## CO2 adsorbed on GaN(0001), with NH2 on three in four of the top Ga atoms and NH3 on the rest, coverage 0.95 per nm², intact
r2SCAN+rVV10 results
remark: the slab has an unscreened polarization field; at best metastable, as a reacted form is lower in r2SCAN+rVV10
shortest nonbonded distance from C of the adsorbed species to N of the substrate surface: 2.99 Å
largest change in C-O bond length on adsorption: 0.002 Å